crystal	case	functional	remark	nitrogen interstitial migration energy in the [-101] direction [eV]	nitrogen interstitial migration energy in the [1-21] direction [eV]
N interface diffusion at the Cu(111) ∥ TaN(0001) CSL interface (WC-type TaN, Ta termination)	4:3 coincidence cell, rotation angle 30°, TaN strained by -0.6% and -0.6%	RPBE	the same calculation in r2SCAN missed its lab check; an idealized interface	0.72	0.72